DFT results

[PBE+D3(BJ)] NbSnTe₄ (P3m1): density of electronic states g(E) within roughly 0.2 eV on either side of the Fermi level = 0.826 states/eV per atom
[r²SCAN] CuS (P4₂/mmc): density of electronic states g(E) within roughly 0.2 eV on either side of the Fermi level = 0.392 states/eV per atom, mean Fermi speed = 6.242 10⁵ m/s
[r²SCAN] Co₂Pt₂GeSi₃ (Pm): density of electronic states g(E) within roughly 0.2 eV on either side of the Fermi level = 0.199 states/eV per atom
[GGA-PBEsol] Co₃Ir (Pmm2), under biaxial strain of +2% in the (001) plane: density of electronic states g(E) within roughly 0.2 eV on either side of the Fermi level = 1.126 states/eV per atom, spin polarization ratio near the Fermi energy = -26.99 %, highest spin moment of any atom = 1.860 μB